crystal & symmetry & theory & remark & B/G ratio & speed of sound (longitudinal) [km/s] & transverse elastic wave velocity vt [km/s] & mean sound speed [km/s] & Debye temp. [K] & κL,min [W/m·K] \\
\hline
pyrochlore cadmium pyroniobate & - & r2SCAN & - & 1.92 & 6.73 & 3.73 & 4.16 & 530 & 1.4 \\
Sc₅Pt₆In & Immm, orthorhombic & r2SCAN & metallic, and in good metals electrons carry most of the heat & 3.80 & 4.11 & 1.82 & 2.05 & 234 & 0.63 \\